Simulation summary

Q: What does r²SCAN+D4 give for CFN [No. 44] (remark: doubtful)?
A: The directionally averaged hole effective mass (harmonic mean) is 4.058 m0.

Task: estimate the DFT (PBEsol) result for Sr<sub>2</sub>VNbO<sub>6</sub> [No. 12] (AFM stacking of FM (001) layers) (remark: doubtful).
Answer: energy relative to the ferromagnetically initialized configuration -61.38 meV per V atom

Q: What does DFT (PBEsol) give for URuGa<sub>5</sub> [No. 123] (remark: not the ground state)?
A: The total magnetic moment per atom is 0.2 μB per atom.

Task: estimate the hybrid DFT (HSE06) result for Zr3NbCN3 [Amm2].
Answer: lowest q = 0 optical phonon frequency ν<sub>opt</sub> (minus sign if imaginary) 119.5 cm-1

Q: What does PET-OMat-S (machine-learned potential) give for K<sub>3</sub>NaAg<sub>2</sub>SbBi [No. 44]?
A: The S-wave velocity of the polycrystalline material is 1.471 km s⁻¹ and the Θ<sub>D</sub> (elastic) is 150.0 K.

Task: estimate the hybrid DFT (HSE06) result for nickel(II) selenite [No. 62] ((001) in-plane biaxial strain of -1.5%) (remark: not the ground state).
Answer: unit-cell parameter a 5.814 Å, b-axis lattice constant 7.431 Å, unit cell dimension c 5.006 Å, calculated density 5.703 g/cm³, average nearest-neighbor distance 1.783 Å and shortest bond length from O to its first coordination sphere 1.712 Å

Q: What does MACE-MPA-0 (machine-learned potential) give for Mo<sub>4</sub>Al<sub>3</sub> [No. 69]?
A: The formation energy from the elements is -0.1 eV per atom.

Q: What does DFT (r2SCAN) give for SrCaCo<sub>4</sub>N<sub>4</sub> [No. 97]?
A: The unit-cell parameter a is 5.983 Å, the unit cell dimension c is 8.042 Å, the calculated density is 4.839 g/cm³ and the average nearest-neighbor distance is 1.979 Å.

Q: What does MS2 give for α-ditantalum carbide [No. 164] (remark: doubtful: the k-mesh, or the interpolation on it, may be too coarse)?
A: The average DOS within approximately ±0.2 eV of the Fermi level is 0.241 states/eV per atom.

Task: estimate the hybrid DFT (HSE06) result for KNaSr<sub>2</sub>Cl<sub>6</sub> [No. 146] (uniaxially strained by +1.5% along [11-20]).
Answer: calculated minimum direct energy gap 6.626 eV, strain energy per atom 0.397 meV atom⁻¹ and uniaxial stress (tension positive) 0.318 GPa

Q: What does optB88-vdW give for NbRu4Al3 [I4/mmm] (remark: doubtful: it includes the strain energy of another functional's geometry)?
A: The ΔE vs. P4/mmm order is 19.00 meV atom⁻¹.

Task: estimate the SevenNet-l3i5 (machine-learned potential) result for CsInSnF6 [P312].
Answer: average volume per atom 24 Å³ per atom